gaseous ZrBr3, name: zirconium tribromide
functional: r²SCAN-D4//ωB97X-D3(BJ)
remark: not checked against measurements; a ground state's spin is unsure
adiabatic electron affinity: 1.48 eV
anion vertical detachment energy: 1.72 eV

Al_4 cluster on the clean NiAl(110) surface, lowest flat-lying form
functional: r²SCAN+rVV10
shortest Al-Al distance within the cluster: 2.52 Å
shortest distance to a surface Ni atom: 2.30 Å
net Hirshfeld spin moment on the cluster: 0.0 μB
adhesion energy against the free cluster frozen in this shape (positive if bound): 9.31 eV

4H-silicon carbide, N interstitial next to a N-on-C substitution, 4H polytype, charge 0, Cs symmetry, local vibrational mode: the 3rd highest of 5
functional: PBEsol at r²SCAN's lattice
harmonic wavenumber: 995 cm-1

silicon (100) surface in the 2×1 reconstruction with one fluorine atom at each end of every dimer, etch step (*O)2(*SiF)SiF + F2(g) → (*O)2SiF2 + *SiF2 (F2 breaking the Si-Si dimer bond; O inserted in two of its back bonds), 1.18 nm² cell
functional: rev-vdW-DF2//r²SCAN+rVV10
remark: not checked against measurements
reaction energy (from the separated reactants to the product): -8.46 eV